Simulation summary

| Compound | System | Functional | Remark | Result |
|---|---|---|---|---|
| pristine AlN (10-10) facet | Ti atom (bonded to 4 Cl, and to 2 N of the surface) of intact adsorbed TiCl4, surface coverage 1.08 nm⁻² | HSE06 ΔSCF on r2SCAN+rVV10 geometries | not checked against measurements; partly dissociated, with a bond stretched by over 18%; less sure, as electrons probably drifted into a level that the hole pulls down; less sure for a transition metal in a compound | Ti 2p3/2 binding energy shift relative to Ti bonded to 4 Cl in gas-phase TiCl4 -2.68 eV |
| gaseous Mo(C2H4)(CO) | name: carbonyl(ethylene)molybdenum | ωB97M-V//ωB97X-D3(BJ) | a ground state's spin is unsure | Mo 5s contribution to the orbital occupied by the extra electron at the optimized anion geometry 56 %; Mo 4d contribution to the orbital occupied by the extra electron at the optimized anion geometry 24 %; C 2p contribution to the orbital occupied by the extra electron at the optimized anion geometry 5 %; excess-electron orbital weight outside the occupied free-atom shells (relaxed anion) 11 %; r_rms (added-electron orbital, anion at its optimized geometry) 2.4 Å |